DFT results

compound & symmetry & theory & result \\
\hline
AlCr2Ti2C3 & P63/mmc, No. 194 & r2SCAN meta-GGA & energy of formation -0.6 eV/atom \\
HfCd4Pb2O8 & I4/mmm, No. 139 & HSE06 with spin-orbit coupling & band gap by HSE06 with spin-orbit coupling 0.00 eV; inversion energy by HSE06 (negative if inverted) -0.38 eV \\